First-principles data

We ran r²SCAN on DyRhGa5 [P4/mmm] (remark: 4f moments left out) and found that its net magnetization is 0.00 μ_B/atom.
We ran r2SCAN+rVV10 on CrCsO7V2 [P2/c] and found that its V/N is 13.0 Å³/atom.
We ran r²SCAN on LaNb2O6 [C2/m] and found that its incompressibility is 134 GPa.
When the (210) surface plane of HfLa2O5 [Pnma] is calculated with r²SCAN, the valence band maximum below the vacuum level is 5.97 eV.
We ran HSE06 on Ag2GaAlO4 [Pc] and found that its net magnetization is 0.00 μ_B/atom.
When Bi2In2La5 [Cmce] is calculated with r²SCAN, the crystal density is 7.11 g/cm^3, the energy above the convex hull of competing phases is -3 meV atom⁻¹, the atomisation energy per atom is 4.13 eV/atom and the density of states at the Fermi energy is 0.63 per eV per atom.
We ran r²SCAN on CuGa2Zr [P4/mmm] and found that its calculated bandgap energy is 0.00 eV.
When the (11-20) surface plane of BiO6ScTe [P-31c] (against: Si) is calculated with r2SCAN+rVV10, the semilocal IP is 6.78 eV and the χ (semilocal DFT) is 4.15 eV.
We ran PBEsol on a single bismuth impurity atom in C3N4Zr8 [C2/m] and found that its bismuth heat of solution is 5.14 eV, its heat of solution of bismuth at its solubility limit is 5.62 eV and its volume change per Bi solute atom is 7.7 Å³.
We ran r²SCAN on Co4Ni5 [I4/mmm] and found that its largest local moment is 1.98 Bohr magnetons, its Js is 1.33 T, its absolute value of the spin polarization at EF is 73 % and its energy by which FM order is favored over the best competing order is 84 meV per magnetic atom.
When NiScSr [Cmcm] is calculated with r²SCAN, the V/N is 27.0 Å³/atom.
When tetragonal O4SmV [I4_1/amd] is calculated with HSE06 (remark: 4f moments left out), the net magnetization is 0.00 μ_B/atom.
We ran r²SCAN on the (111) surface plane of GeSi2Ta5 [I4/mcm] and found that its surface energy per unit area is 2.71 J m-2.
When Nb3V [Cmcm] is calculated with PBEsol, the formation energy per atom is 0.05 eV/atom.
We ran r²SCAN on UFe2Si2 [I4/mmm] and found that its average formation energy E_f for a vacancy set is 2.30 eV.
When the (010) surface plane of HgSSe4Zn4 [Imm2] is calculated with r²SCAN, the surface energy per unit area is 0.38 J m-2.